Zn3PtY3Si2 [P-62m, no. 189], (10-10) facet, 17.6 Å film
functional: r2SCAN+D3(BJ)-ATM
surface energy: 1.63 J/m2

IrZnLa2O6 [P21/c, no. 14]
functional: PET-OMat-S (machine-learned potential)
volume: 12.9 Å³/atom

TiV5 [C2/m], Sc substituting for Ti, 1 in 4
functional: DFT (PBEsol)
substitution energy: 0.86 eV

Cs2GeCl5Br [I4mm, no. 107]
functional: DFT-LDA
mean electron mass: 0.63 m_e

Ni7Ta [P-6m2, no. 187], Pd on the Ni site (site 1 of 3), 1 in 21
functional: HSE12
density of states within about 0.4 eV of the Fermi level: 0.506 states/eV per atom

PtY4Se2S [P2/m, no. 10], neutral vacant S site, 32-atom cell, from the pure elements
functional: vdW-DF2
remark: doubtful: it includes the strain energy of another functional's geometry
defect formation energy: 4.65 eV

PdRu2Hf3, (101)-oriented film, about 12 Å thick ({310} on the underlying cubic axes)
functional: DFT (PBEsol)
lattice constant a: 3.186 Å
lattice constant b: 10.51 Å
mean distance to the nearest neighbour: 2.689 Å
height between the outermost atoms: 10.70 Å

LaPd4Sn2 [P42/mnm], (100) surface, 4.0 Å film
functional: DFT (PBEsol)
surface energy: 1.47 J/m2